Computed values

| formula | space group | system | functional | γ_surf [J/m2] |
|---|---|---|---|---|
| ZrRhZnIn | F-43m | (110) surface, 4.6 Å film | SevenNet-l3i5 (machine-learned potential) | 0.8 |